Within HSE06@PBE, RbO (100) (space group Immm) (6.2 Å thick film) is found to have an E_vac − E_VBM of 3.36 eV.

A nanosheet of WMoTe4 (space group Cm) (1L) was studied in HSE06, where its electron affinity equals 3.44 eV.

A neutral Ti-on-Cr antisite defect in TiCrC2 (space group R-3m) (28-atom host supercell, chemical potentials taken from the elemental phases) was studied in SevenNet-l3i5 (machine-learned potential), where its formation energy equals -1.70 eV.

Bi5SbTe6 (space group P3m1) was studied in HSE06, where its calculated highest occupied to lowest unoccupied eigenvalue gap equals 0.069 eV.

A Zn substitutional on Li in LiMgVO4 (space group Cmcm) (1-in-4 replacement) was studied in PBEsol, where its lattice parameter a equals 5.617 Å, its b lattice parameter equals 8.636 Å, its cell parameter along the c axis equals 6.231 Å, its average distance from the dopant site to its 4 nearest neighbors equals 1.982 Å and its relative change in volume per atom equals 0.922 %.

SnSi2Ge3C6 (space group Cm) was studied in HSE06 (remark: doubtful: it includes the strain energy of another functional's geometry), where its excess enthalpy over a mechanical mixture of Cm SnSi5C6 and Cm SnGe5C6 equals 9.219 meV per atom.

SnSiO4 (space group Pnc2) was studied in rigid-ion Morse (force field), where its cell volume per atom equals 10.5 Å³ per atom.

Within PBE, Sr4NbSnTi2O12 (space group I4/mmm) is found to have a calculated band gap of 0.00 eV.

Si3Ge2Sn (11-20) (space group P3m1) (8.1 Å thick hydrogen-passivated film) was studied in r2SCAN, where its E_vac − E_VBM equals 4.71 eV.

Within PBEsol+SOC, an I substitutional in Se (space group Pbam) (6.25% I-doped) is found to have a density of states within about 0.4 eV of the Fermi energy of 0.484 states/eV per atom.

Within HSE06@PBE, antifluorite Li2Te (110) (space group Fm-3m) (11.5 Å thick film) is found to have an E_vac − E_VBM of 5.58 eV.

Within r²SCAN+rVV10, Ca2Ti2O5S (space group Amm2) is found to have a cell volume per atom of 13.8 Å³ per atom.

A (0001) slab of ReFe3 (thickness ≈ 10 Å, indexed as {0001} in the underlying hexagonal cell) was studied in PBE (remark: doubtful), where its workfunction equals 5.11 eV.

A nanosheet of tetragonal SnO (5-layer slab) was studied in LDA, where its density of states within about 0.2 eV of the Fermi energy equals 0.035 states/eV per atom.

NiAl2 (100) (space group C2/m) (18.9 Å thick film) was studied in PBEsol, where its E_surf equals 1.62 J m⁻².

BaSr2CdFe2O6 (space group Cm) was studied in PBE, where its cell volume per atom equals 15.2 Å³ per atom.